Simulation summary

| Compound | Symmetry | Method | Remark | Result |
|---|---|---|---|---|
| YbZn2P2 | P-3m1 | DFT-r2SCAN | - | √⟨u²⟩ per Cartesian component for Yb at 0 K 0.035 Å; √⟨u²⟩ per Cartesian component for Zn at 0 K 0.047 Å; √⟨u²⟩ per Cartesian component for P at 0 K 0.048 Å |
| kappa-phase Zr9Mo4Co | - | DFT-r2SCAN | - | avg. on-site spring constant k of Zr 123 N/m; avg. on-site spring constant k of Mo 165 N/m; avg. on-site spring constant k of Co 94 N/m |
| CaSn | Cmcm | DFT-r2SCAN | - | superconducting transition temperature for μ* = 0.10 0.00 K; superconducting transition temperature for μ* = 0.16 0.00 K |
| Sr2Cu(PO4)2 | C2/m | DFT-r2SCAN | without LO-TO splitting | top zone-centre optical mode 1128 cm⁻¹ |
| Sr2GaWO6 | P21/c | DFT-HSE06 | - | high-frequency dielectric constant 4.45; real part of the refractive index 2.11; birefringence 0.031; below-bandgap Fresnel reflectance 0.127; electronic dipole polarizability 15.5 Å³ per formula unit |
| MgFeCr4O8 | Cm | r2SCAN+U | - | dNN(Mg–O) 1.97 Å; dNN(Cr–O) 1.99 Å; dNN(Fe–O) 1.99 Å |
| LaPS | Pnma | DFT-r2SCAN | - | √⟨u²⟩ per Cartesian component for La at 0 K 0.035 Å; √⟨u²⟩ per Cartesian component for P at 0 K 0.051 Å; √⟨u²⟩ per Cartesian component for S at 0 K 0.051 Å |
| ordered ZnTe0.25Se0.75 | R3m | HSE06 with spin–orbit coupling | - | intrinsic a-axis conductivity normalised by the relaxation time τ at 900 K 0.0019 ×10¹⁸ per Ω m s; intrinsic electrical conductivity in the c direction divided by the relaxation time at 900 K 0.0012 ×10¹⁸ per Ω m s |